Simulation summary

| Compound | Symmetry | Method | Shear modulus (VRH average) [GPa] | E_VRH [GPa] | Elastic stiffness coefficient c11 [GPa] | Elastic stiffness coefficient c12 [GPa] | Elastic stiffness coefficient c13 [GPa] | Elastic stiffness coefficient c33 [GPa] |
|---|---|---|---|---|---|---|---|---|
| Sc2O2Te | P-3m1 | PET-OMAD-S (machine-learned potential) | 58.29 | 150.9 | 186.1 | 93.03 | 82.95 | 211.9 |